{"formula": "As2Se3 with an amorphous structure", "case": "reaction As-Se + NH3 → As-NH2 + H-Se of one molecule with one As-Se bond, at one 2.43 Å bond picked for a low transition state and for a low product, with the attacked As bonded to 3 Se, and the leaving Se to 2 As at an angle of 91° to the bond, before the molecule comes", "xc": "r2SCAN+rVV10", "remark": "a learned potential made the glass", "Bader charge of the attacked As [e]": 0.51, "Bader charge of the leaving Se [e]": -0.35}